P in place of Ni at the Σ = 5 (310) symmetric tilt grain boundary (tilt axis [001]) in fluorite NiSi2, solute coverage of one atom per 0.92 nm² | r2SCAN (remark: not checked against measurements) | E_seg at the most stable segregation site, relative to a substitutional site in bulk NiSi2 (negative if bound): -1.75 eV